Calculated properties

* Hg4ZnTe5 in I-4m2: LDA (remark: doubtful: it includes the strain energy of another functional's geometry) formation energy -0.16 eV per atom
* CuAu-I-type PtMn: SevenNet-0 (machine-learned potential) (remark: not the ground state) formation energy -0.36 eV per atom